Q: What does rev-vdW-DF2//r²SCAN+rVV10 give for a full inhibitor layer of methoxytrimethylsilane (bound by SiMe3(OMe) + H* → SiC3H9* + CH4O) on amorphous SiO<sub>2</sub> surface with an OH density of 4.1 nm⁻² (1.45 nm² cell, 2.8 molecules per nm²) (remark: r2SCAN+rVV10 missed its lab check on layers' densities and losses; one patch of a glass that a learned potential made; the slab has a lower form; this layer may not form)?
A: The mean ΔE<sub>r</sub> per molecule is -0.28 eV and the ΔE for re-adding the most weakly bound molecule to the layer is -0.02 eV.

Q: What does rev-vdW-DF2//r²SCAN+rVV10 give for a full inhibitor layer of butylphosphonic acid (bound by BuPO3H2 + OH* → PC4H10O3* + H2O) on a-MoO<sub>3</sub> with 4.1 OH/nm² (Mo native oxide model) (1.46 nm² cell, 3.4 molecules per nm²) (remark: r2SCAN+rVV10 missed its lab check on layers' densities and losses; one patch of a glass that a learned potential made; sensitive to the site; some protons have moved)?
A: The mean ΔE<sub>r</sub> per molecule is -0.68 eV and the ΔE for re-adding the most weakly bound molecule to the layer is -0.73 eV.

Task: estimate the RPBE//r²SCAN+rVV10 result for a full inhibitor layer of ethanol (bound by EtOH → C2H5O* + H*) on clean (001) surface of C54-type TiSi<sub>2</sub> (1.57 nm² cell, 5.1 molecules per nm²) (remark: r2SCAN+rVV10 missed its lab check on layers' densities and losses; the slab has a lower form).
Answer: mean ΔE<sub>r</sub> per molecule -0.81 eV and ΔE for re-adding the most weakly bound molecule to the layer 0.19 eV

Task: estimate the RPBE//r²SCAN+rVV10 result for a full inhibitor layer of HCOOH (bound by HCOOH → CHO2* + ½ H2) on clean Cu(111) (1.48 nm² cell, 6.7 molecules per nm²) (remark: r2SCAN+rVV10 missed its lab check on layers' densities and losses).
Answer: mean ΔE<sub>r</sub> per molecule 0.38 eV and ΔE for re-adding the most weakly bound molecule to the layer 0.70 eV